Simulation summary

Task: estimate the r²SCAN+rVV10 result for GeBr2 (#147).
Answer: static relative permittivity 42.0

Q: What does r²SCAN+rVV10 give for Sn2SeBr2 (#166)?
A: The static relative permittivity is 203.8.

Task: estimate the r²SCAN+rVV10 result for Li3Be2I7 (#64).
Answer: largest Brillouin scattering figure of merit n⁷p²/ρv 732 10⁻⁹ m² s/kg, pressure dependence of the mean index of refraction d⟨n⟩/dP 65.06 10⁻³ per GPa, stress-optical constant C_max 16.09 per TPa and maximum acousto-optic figure of merit M_2 for longitudinal waves 130.96 10⁻¹⁵ s³/kg

Task: estimate the DD-RSH-CAM result for LiCaN (Pnma).
Answer: theoretical DD-RSH-CAM E_g(min. direct) − E_g(fundamental) 0.00 eV

Q: What does vdW-DF-cx give for AuInO2 (R-3m)?
A: The volume per atom is 14.7 Å^3/atom.

Task: estimate the r²SCAN result for Ti2TaC3 (#164).
Answer: volume per atom 10.5 Å^3/atom

Q: What does r²SCAN give for LiCu2P2 (#139)?
A: The intrinsic resistivity at 300 K is 10.1 μΩ-cm.

Task: estimate the r²SCAN+rVV10 result for Cs2NaCoCl6 (Fm-3m).
Answer: density 3.63 g/cm³, signed distance to the hull of all other phases (positive above) 9 meV atom⁻¹ and cohesive energy per atom 3.34 eV per atom

Q: What does r²SCAN give for ScCoH4 (#63)?
A: The volume per atom is 7.1 Å^3/atom.

Q: What does r²SCAN+rVV10, from the optical spectrum give for Li3SbTe8 (#139)?
A: The plasma frequency of the conduction electrons is 5.33 eV.

Q: What does r²SCAN give for Ba3Zn2As2O2 (R-3m)?
A: The theoretical electronic band gap is 1.09 eV.

Task: estimate the r²SCAN, of the electrons alone, at long wavelengths result for NaMgPO4 (#62).
Answer: birefringence 0.004 and index of refraction 1.576

Task: estimate the a calculation of effective masses (r²SCAN on HSE06's structure, without spin-orbit coupling) result for Ba3Sc2WO9 (#164).
Answer: average effective mass of holes with the r²SCAN functional 2.29 mₑ, m*_DOS,e 1.59 mₑ, m*_e along the lightest axis 1.00 mₑ, electron effective mass in the heaviest direction 1.28 mₑ, energy separation to the next conduction band at the CBM 0.12 eV and hole density-of-states effective mass 2.92 mₑ

Q: What does r²SCAN+rVV10, for the best-conducting or the mean polarisation give for Sc3Cd3CN (#156) (remark: above a zero of ε1 at 7.79 eV that is too damped to count)?
A: The ħω_p of the lowest plasmon (most conductive polarisation or polarisation average) is 11.62 eV.

Task: estimate the r²SCAN+D4 result for 1T-HfSe2.
Answer: closest approach in energy of the top valence band to the next lower band around the VBM 0.00 eV, hole effective mass in the lightest direction 0.31 mₑ, m_h* along the heaviest direction 1.00 mₑ, separation ΔE between the top valence band and the next lower band at the hole band edge 0.00 eV and average in-plane electron effective mass 0.39 mₑ

Task: estimate the r²SCAN result for Li2MgSiS4 (#62).
Answer: 58.4 nm reflectivity calculated with time-dependent DFT 6.7 %, 30.4 nm reflectivity calculated with time-dependent DFT 0.14 %, TDDFT absorption depth at 58.4 nm 25.5 nm, TDDFT absorption depth at 30.4 nm 484.4 nm and attenuation length at λ = 30.4 nm normalized to its value at λ = 58.4 nm 19.0